RhAsS [P213]
functional: DFT-HSE06
cell parameter a: 5.773 Å
theoretical density: 7.247 g/cm^3
mean nearest-neighbour distance: 2.320 Å
minimum nearest-neighbour distance: 2.281 Å
lab value: RhAsS (pyrite type, Pa-3): density = 7.22 g/cm³ (298 K, X-ray density)

AlIr2Mo [P4/mmm]
functional: DFT-r2SCAN
cell parameter a: 2.836 Å
c-axis length: 7.006 Å

Ir2CaSi [I41/amd], substitutional aluminum on the silicon site (Al_Si), substituted fraction x = 1/8
functional: DFT-r2SCAN
cell parameter a: 4.184 Å
c-axis length: 33.26 Å
average distance from the impurity site to the 5 nearest atoms: 2.478 Å
change in cell volume per atom: 0.916 %

ordered Sr4As0.5P2.5 [I-4], substitutional calcium on the strontium site (Ca_Sr) (site 1 of 2), 6.25% Ca-doped
functional: DFT-r2SCAN
cell parameter a: 9.276 Å
c-axis length: 9.247 Å
average distance from the impurity site to the 9 nearest atoms: 3.322 Å
change in cell volume per atom: -0.946 %

GaIn5P2As4 [P3m1], substitutional silicon on the gallium site (Si_Ga), substituted fraction x = 1/4
functional: DFT-r2SCAN
cell parameter a: 4.232 Å
c-axis length: 20.65 Å
average distance from the impurity site to the 4 nearest atoms: 2.424 Å
change in cell volume per atom: 0.217 %

CuAu3Mg4 [R-3m], substitutional platinum on the gold site (Pt_Au) (14-fold site), substituted fraction x = 1/12
functional: DFT-r2SCAN
cell parameter a: 4.559 Å
c-axis length: 22.43 Å
average distance from the impurity site to the 14 nearest atoms: 2.948 Å
change in cell volume per atom: -0.810 %

Mo2Nb2S5Se3 [P1], substitutional phosphorus on the selenium site (P_Se) (site 1 of 3), substituted fraction x = 1/6
functional: r²SCAN+D3(BJ)
cell parameter a: 3.297 Å
cell length b: 5.724 Å
c-axis length: 12.82 Å
average distance from the impurity site to the 3 nearest atoms: 2.413 Å
change in cell volume per atom: -1.144 %

Co7Ti4Ge3Si3 [R3m], substitutional copper on the cobalt site (Cu_Co) (12-fold site), substituted fraction x = 1/14
functional: DFT-r2SCAN
cell parameter a: 10.63 Å
c-axis length: 6.530 Å
average distance from the impurity site to the 12 nearest atoms: 2.576 Å
change in cell volume per atom: 0.567 %

β-Y2Si2O7 [C2/m], substitutional chromium on the silicon site (Cr_Si), 25% Cr-doped
functional: DFT-HSE06
cell parameter a: 6.870 Å
cell length b: 9.039 Å
c-axis length: 4.803 Å
average distance from the impurity site to the 4 nearest atoms: 1.751 Å
change in cell volume per atom: 2.003 %

Ir3RuSi2 [Pmc21]
functional: DFT-r2SCAN
cell parameter a: 3.981 Å
cell length b: 7.556 Å
c-axis length: 5.317 Å

triclinic CaGe2O5, substitutional tantalum on the calcium site (Ta_Ca), substituted fraction x = 1/4
functional: DFT-r2SCAN
cell parameter a: 5.354 Å
cell length b: 5.558 Å
c-axis length: 7.181 Å
change in cell volume per atom: 2.302 %

Cr3Ca2O8 [C2/m]
functional: DFT-r2SCAN
cell parameter a: 10.99 Å
cell length b: 5.899 Å
c-axis length: 4.976 Å

WNb3CN3 [P3m1], substitutional boron on the nitrogen site (B_N) (site 1 of 3), substituted fraction x = 1/12
functional: DFT-r2SCAN
cell parameter a: 2.955 Å
c-axis length: 11.50 Å
average distance from the impurity site to the 6 nearest atoms: 2.242 Å
change in cell volume per atom: 0.893 %

AlGa5As3Sb3 [Cm]
functional: DFT-r2SCAN
cell parameter a: 13.84 Å
cell length b: 4.177 Å
c-axis length: 11.81 Å

NiCaCN [P4/nmm]
functional: DFT-r2SCAN
cell parameter a: 3.443 Å
c-axis length: 7.421 Å

InGa3N2Sb2 [C2], Zn substituting for In, 1 in 4
functional: DFT-r2SCAN
cell parameter a: 11.54 Å
cell length b: 5.387 Å
c-axis length: 5.497 Å
average distance from the impurity site to the 2 nearest atoms: 2.075 Å
change in cell volume per atom: -1.546 %